ωB97M-V/SMD//B3LYP-D4 run on the aqueous cleavage of the Si-O bond of Si(NH2)2(OH)-OSiH3 (a cluster model of silicon oxynitride) by HF with H3O⁺, 3 further explicit waters, etchant at 1 mol/L, its parts already together, associative path (remark: this method missed its lab check) finished: electronic energy of the product complex relative to the isolated reactants = -186.1 kJ/mol